DFT-PBEsol gives rhombohedral Al$_{5}$As$_{2}$P$_{3}$ (R3m) (+0.75% biaxial strain parallel to (0001)) a static dielectric constant ε$_{0}$ of 11.0. DFT-PBEsol gives RbK3Na4S4 (I4mm) a static dielectric constant ε$_{0}$ of 9.1. DFT (r2SCAN) gives rhombohedral ZnCd$_{4}$S$_{2}$Se$_{3}$ (R3m) (remark: doubtful) a static dielectric constant ε$_{0}$ of 10.1. DFT-PBEsol predicts that γ-TeO$_{2}$ (uniaxial ε_[100] = -3.6%, ε$_{⊥}$ = 0) has a static dielectric constant ε$_{0}$ of 20.0. Experiment gives unstrained TeO2 (P41212) a static permittivity of 23.44 (single crystal). DFT-PBEsol predicts that RbAg2AuS2 (C2/m) (-1.6% biaxial strain in the (010) plane) has a static dielectric constant ε$_{0}$ of 8.8. DFT (r2SCAN) predicts that orthorhombic Mg$_{2}$GaAsN$_{4}$ (Pmn2$_{1}$) has a static dielectric constant ε$_{0}$ of 8.7. DFT-PBEsol gives Zn3Se2Te (Imm2) (-1.5% biaxial strain in the (001) plane) (remark: doubtful) a static dielectric constant ε$_{0}$ of 10.8. DFT-PBEsol predicts that tetragonal MgCd$_{4}$S$_{3}$Te$_{2}$ (I$\bar{4}$m2) (remark: doubtful) has a static dielectric constant ε$_{0}$ of 10.2.